At the rev-vdW-DF2 level, the SiF2I2* → SiF2I* + I* step on ruthenium/silicon-terminated CsCl-type RuSi(110) (remark: not checked against measurements; an adsorbed state has a lower form, perhaps behind a barrier) shows a reaction energy with each species adsorbed separately of -1.89 eV.
At the r2SCAN+rVV10//rev-vdW-DF2 level, MoF2* dissociation to MoF* + F* on C/Mo(110) with 10.7 C atoms/nm² (slab cell with a surface area of 1.12 nm²) (remark: this method puts whole depositions too far uphill; the surface itself rearranges; the layer rearranges into a higher form than its reference, and a lower one may exist; the layer rearranges into a lower form than its reference; the layer has a lower arrangement that the search missed; may include a further rebuilding of the surface) shows a reaction energy with each species adsorbed separately of 0.40 eV.
At the RPBE//rev-vdW-DF2 level, cyclo[CH(O)CH2CH2CHCHCH](ads) + O(ads) → cyclo[CH(O)CH2CHCHCHCH](ads) + OH(ads) on Ru(10-15) (remark: not checked against measurements) shows a reaction energy with each species adsorbed separately of 0.02 eV.
At the r2SCAN+rVV10//rev-vdW-DF2 level, the reaction Ti(CH3CH(CH3)O)2* → Ti(CH3CH(CH3)O)* + CH3CH(CH3)O* on Si-terminated C49-TiSi2(021) (axes a < c < b) (remark: this method puts whole depositions too far uphill; the surface itself rearranges) shows a reaction energy with each species adsorbed separately of -0.31 eV.
At the r2SCAN+rVV10 level, the reaction Si-H + H2 → Si-H + H2 of one molecule with one Si-H bond in amorphous SiCN:H dielectric whose H atomic fraction is 39% (represented by Si36N22C28H54) (one site selected for low TS energy, d(Si–H) = 1.49 Å, attacked Si with 1 H, 2 N and 1 C neighbors, leaving H with 1 Si) (remark: this method missed its lab check on reaction energies; the glass is a bond-switching model; an exchange, so it measures only a rearrangement of the glass) shows a ΔEr (free gas + empty glass → reacted glass + free gaseous byproduct, < 0 if favorable) of 0.00 eV.
According to HSE06-D3(BJ)//r2SCAN+rVV10, the etch step (*Ge)GeF3 + H2O(g) → *GeH + GeF3(OH)(g) (H2O breaking the last Ge-Ge back bond; once the site has reacted with 2 HF) on dimerized Ge(100)-(2×1) with one terminal Ge-H bond per dimer atom (A_cell = 1.28 nm²) (remark: not checked against measurements; may include the relief of strain in an etched pit) has a relative energy of the separated products (separated reactants = 0) of 0.65 eV, a reaction energy from separated reactants to adsorbed products of 0.19 eV and a desorption energy of the gas-phase product of 0.47 eV.
According to r2SCAN+rVV10, the reaction O-H* + acetone → O-(acetone·H)* on methylated amorphous SiO2 (a model of SiOCH), with 2.8 Si-CH3 and 1.4 OH per nm² (1.45 nm² cell) (remark: not checked against measurements; one patch of a glass that a learned potential made; the slab may have a lower form) has a final-state energy with products adsorbed, relative to reactants at infinite separation of -0.48 eV.
At the r2SCAN+rVV10//rev-vdW-DF2 level, Al(CH3)3Cl(ads) → Al(CH3)2Cl(ads) + CH3(ads) on mixed-terminated (Al/Ir) IrAl(110) (remark: this method puts whole depositions too far uphill) shows a reaction energy with each species adsorbed separately of -1.02 eV.